Simulation summary

When the (11-20) surface of SrAu6Ge (R-3m) (10.3 Å film) is calculated with HSE06, the electron work function is 4.56 eV.
We ran r2SCAN on a (101)-oriented slab of AuCu8 (around 10 Å thick, {311} surface in the parent cubic setting, substitutional Ag on the outermost Cu sites) and found that its electron work function is 4.09 eV.
We ran PBEsol on Zr4Ag (101) (#87) (10.7 Å thick) and found that its electron work function is 3.45 eV.
When Pd5Se2 (001) (#15) (10.9 Å thick) is calculated with PBEsol, the electron work function is 4.98 eV.
When RuCo2Cu (100) (#119) (3.5 Å thick) is calculated with rMS-RPBEl, the electron work function is 4.54 eV.
When YbPb (101) (#123) (5.5 Å thick) is calculated with MS-PBEl, the electron work function is 3.33 eV.
We ran HSE06 on the (10-10) surface of MnCoGe (P63/mmc) (10.4 Å film) (remark: doubtful) and found that its electron work function is 4.71 eV.
We ran PBEsol on ScInAl (11-20) (#187) (9.3 Å thick) and found that its electron work function is 4.13 eV.
When FeCo2Ni4 (11-20) (#160) (6.1 Å thick) is calculated with r2SCAN, the electron work function is 4.30 eV.
When a (010)-oriented slab of InPd4Sb3 (≈11-Å-thick layer with the outermost Sb substituted by Bi, indices in the ordered crystal's lattice basis) is calculated with PBEsol, the electron work function is 4.60 eV.
We ran r2SCAN+rVV10 on the (100) surface of YNiP2 (I-4m2) (9.4 Å film) and found that its electron work function is 4.01 eV.
We ran HSE06 on a (11-20)-oriented slab of Fe6Co (around 10 Å thick, {321} surface in the parent cubic setting, substitutional Ru on the outermost Fe sites) and found that its electron work function is 4.59 eV.
When the (010) surface of Ti6O (Cmmm) (4.1 Å film) is calculated with r2SCAN, the electron work function is 3.58 eV.
We ran r2SCAN+SOC on the (110) surface of Ag2CuIn4 (C2/m) (4.1 Å film) and found that its electron work function is 4.11 eV.
When the (100) surface of TiMo8 (C2/m) (12.0 Å film) is calculated with r2SCAN, the electron work function is 3.94 eV.
When CaLa3Pt2 (110) (#26) (4.3 Å thick) is calculated with HSE06, the electron work function is 2.75 eV.